DFT results

Compound & System & Method & Remark & Reaction barrier referenced to the separately adsorbed reactants [eV] \\
\hline
the reaction Ir(MeCp)(cod)* + O* → Ir(MeCp)* + cyclo[CH(O)CH2CH2CHCHCH2CH2CH]* on Ir(111) precovered with 5.0 O per nm² & 1.61 nm² cell, cod: 1,5-cyclooctadiene & optB88-vdW//rev-vdW-DF2 & the same calculation in rev-vdW-DF2 missed its lab check on clean surfaces' barriers; DFT didn't follow the whole path & 2.16 \\